GGA-PBEsol predicts that Cu2NiO3 in Pmmn (remark: not the ground state) has a magnetic moment of 0.29 μB per atom.

GGA-PBEsol gives the (100) surface of CaMn4Ge6 in I-42m (9.5 Å film) a magnetic moment of 0.69 μB per atom.

GGA-PBEsol predicts that the (10-11) ε-Fe3Ge surface (15.1 Å film) has a magnetic moment of 1.57 μB per atom.

HSE predicts that the (001) RuInO4 surface in P2/c (7.8 Å film) (remark: not the ground state) has a magnetic moment of 0.28 μB per atom.